DFT results

Task: estimate the r2SCAN+rVV10 on rescaled r2SCAN geometries result for P trapped at a vacancy of Al in Al3Sc (Pm-3m, cubic) (remark: not checked against measurements).
Answer: base-10 logarithm of the number of vacancies per host atom needed to bind half of the phosphorus atoms at 100 °C -43.0, base-10 logarithm of the number of vacancies per host atom needed to bind half of the phosphorus atoms at 400 °C -24.2 and base-10 logarithm of the number of vacancies per host atom needed to bind half of the phosphorus atoms at 800 °C -15.4